Calculated properties

NbTi3O8 (#8) / r²SCAN / theoretical energy gap: 0.0 eV
hexagonal zinc sulfide, +2.25% strain applied along the [0001] axis / HSE06@PBE / theoretical energy gap: 3.3 eV [measured: unstrained ZnS (2H, P63mc): band gap = 3.91 eV (2 K, gap at Gamma)]
Pb3HgSnS5 (#107), pressurized to 4 GPa / GGA-PBE / theoretical energy gap: 0.0 eV
bismuth niobate (#65) / HSE03 / theoretical energy gap: 2.2 eV [measured: BiNbO4 (phase not stated): band gap = 2.6 eV]